DFT results

| Compound | Space group | Case | Functional | Remark | Average electron speed at the Fermi level [10⁵ m/s] |
|---|---|---|---|---|---|
| ordered In0.5Ga0.5Te | P4/mmm, tetragonal | pressure: 3 GPa | r2SCAN | doubtful | 8.155 |